DFT results

When the isolated neutral Nb–Tl diatomic system (energetically lowest electronic state obtained) is calculated with scalar-relativistic r2SCAN, the highest occupied orbital eigenvalue εH at 0.35 Å is -3.14 eV, the highest occupied orbital eigenvalue εH at 0.4 Å is -2.45 eV, the highest occupied orbital eigenvalue εH at 0.45 Å is -2.47 eV, the highest occupied orbital eigenvalue εH at 0.5 Å is -3.64 eV, the highest occupied orbital eigenvalue εH at 0.6 Å is -3.36 eV and the highest occupied orbital eigenvalue εH at 0.7 Å is -4.62 eV.
When the isolated neutral Mn–Ag diatomic system (energetically lowest electronic state obtained) is calculated with scalar-relativistic r2SCAN, the highest occupied orbital eigenvalue εH at 0.6 Å is -4.24 eV, the highest occupied orbital eigenvalue εH at 0.7 Å is -4.12 eV, the highest occupied orbital eigenvalue εH at 0.8 Å is -4.28 eV, the highest occupied orbital eigenvalue εH at 0.9 Å is -4.38 eV, the highest occupied orbital eigenvalue εH at 1 Å is -4.36 eV and the highest occupied orbital eigenvalue εH at 1.1 Å is -4.23 eV.
When an isolated pair of neutral F and Se atoms (lowest electronic state found) is calculated with scalar-relativistic r2SCAN, the highest occupied orbital eigenvalue εH at 0.15 Å is -3.83 eV, the highest occupied orbital eigenvalue εH at 0.2 Å is -3.69 eV, the highest occupied orbital eigenvalue εH at 0.25 Å is -2.62 eV, the highest occupied orbital eigenvalue εH at 0.3 Å is -2.80 eV, the highest occupied orbital eigenvalue εH at 0.35 Å is -3.49 eV and the highest occupied orbital eigenvalue εH at 0.4 Å is -4.54 eV.
When the isolated neutral S–Hf diatomic system (energetically lowest electronic state obtained) is calculated with scalar-relativistic r2SCAN, the highest occupied orbital eigenvalue εH at 0.6 Å is -6.07 eV, the highest occupied orbital eigenvalue εH at 0.7 Å is -4.86 eV, the highest occupied orbital eigenvalue εH at 0.8 Å is -3.68 eV, the highest occupied orbital eigenvalue εH at 0.9 Å is -4.09 eV, the highest occupied orbital eigenvalue εH at 1 Å is -3.06 eV and the highest occupied orbital eigenvalue εH at 1.1 Å is -4.16 eV.
When the isolated neutral Zn–Ru diatomic system (energetically lowest electronic state obtained) is calculated with scalar-relativistic r2SCAN, the highest occupied orbital eigenvalue εH at 0.3 Å is -4.48 eV, the highest occupied orbital eigenvalue εH at 0.35 Å is -4.64 eV, the highest occupied orbital eigenvalue εH at 0.4 Å is -4.64 eV, the highest occupied orbital eigenvalue εH at 0.45 Å is -4.68 eV, the highest occupied orbital eigenvalue εH at 0.5 Å is -3.53 eV and the highest occupied orbital eigenvalue εH at 0.6 Å is -4.71 eV.
We ran scalar-relativistic r2SCAN on the isolated neutral P–In diatomic system (energetically lowest electronic state obtained) and found that its highest occupied orbital eigenvalue εH at 0.6 Å is -2.49 eV, its highest occupied orbital eigenvalue εH at 0.7 Å is -4.75 eV, its highest occupied orbital eigenvalue εH at 0.8 Å is -6.94 eV, its highest occupied orbital eigenvalue εH at 0.9 Å is -7.46 eV, its highest occupied orbital eigenvalue εH at 1 Å is -7.32 eV and its highest occupied orbital eigenvalue εH at 1.1 Å is -7.07 eV.
We ran scalar-relativistic r2SCAN on the isolated neutral N–Sb diatomic system (energetically lowest electronic state obtained) and found that its highest occupied orbital eigenvalue εH at 0.45 Å is -3.49 eV, its highest occupied orbital eigenvalue εH at 0.5 Å is -3.37 eV, its highest occupied orbital eigenvalue εH at 0.6 Å is -2.83 eV, its highest occupied orbital eigenvalue εH at 0.7 Å is -2.46 eV, its highest occupied orbital eigenvalue εH at 0.8 Å is -2.88 eV and its highest occupied orbital eigenvalue εH at 0.9 Å is -3.13 eV.
We ran scalar-relativistic r2SCAN on the isolated neutral Ne–Cr diatomic system (energetically lowest electronic state obtained) and found that its highest occupied orbital eigenvalue εH at 0.9 Å is -4.14 eV, its highest occupied orbital eigenvalue εH at 1 Å is -3.95 eV, its highest occupied orbital eigenvalue εH at 1.1 Å is -3.79 eV, its highest occupied orbital eigenvalue εH at 1.2 Å is -3.68 eV, its highest occupied orbital eigenvalue εH at 1.3 Å is -3.61 eV and its highest occupied orbital eigenvalue εH at 1.4 Å is -3.56 eV.
We ran scalar-relativistic r2SCAN on the isolated neutral Cs–Bi diatomic system (energetically lowest electronic state obtained) and found that its highest occupied orbital eigenvalue εH at 0.9 Å is -3.16 eV, its highest occupied orbital eigenvalue εH at 1 Å is -3.26 eV, its highest occupied orbital eigenvalue εH at 1.1 Å is -3.61 eV, its highest occupied orbital eigenvalue εH at 1.2 Å is -3.84 eV, its highest occupied orbital eigenvalue εH at 1.3 Å is -3.95 eV and its highest occupied orbital eigenvalue εH at 1.4 Å is -4.00 eV.
We ran scalar-relativistic r2SCAN on the isolated neutral Ca–Fe diatomic system (energetically lowest electronic state obtained) and found that its highest occupied orbital eigenvalue εH at 0.2 Å is -3.73 eV, its highest occupied orbital eigenvalue εH at 0.25 Å is -3.18 eV, its highest occupied orbital eigenvalue εH at 0.3 Å is -4.14 eV, its highest occupied orbital eigenvalue εH at 0.35 Å is -3.87 eV, its highest occupied orbital eigenvalue εH at 0.4 Å is -3.60 eV and its highest occupied orbital eigenvalue εH at 0.45 Å is -3.35 eV.
When the isolated neutral N–Ba diatomic system (energetically lowest electronic state obtained) is calculated with scalar-relativistic r2SCAN, the highest occupied orbital eigenvalue εH at 0.5 Å is -2.95 eV, the highest occupied orbital eigenvalue εH at 0.6 Å is -3.29 eV, the highest occupied orbital eigenvalue εH at 0.7 Å is -2.88 eV, the highest occupied orbital eigenvalue εH at 0.8 Å is -2.58 eV, the highest occupied orbital eigenvalue εH at 0.9 Å is -2.45 eV and the highest occupied orbital eigenvalue εH at 1 Å is -2.40 eV.
When the isolated neutral Be–V diatomic system (energetically lowest electronic state obtained) is calculated with scalar-relativistic r2SCAN, the highest occupied orbital eigenvalue εH at 0.07 Å is -4.21 eV, the highest occupied orbital eigenvalue εH at 0.1 Å is -3.97 eV, the highest occupied orbital eigenvalue εH at 0.125 Å is -3.17 eV, the highest occupied orbital eigenvalue εH at 0.15 Å is -2.70 eV, the highest occupied orbital eigenvalue εH at 0.2 Å is -3.96 eV and the highest occupied orbital eigenvalue εH at 0.25 Å is -4.62 eV.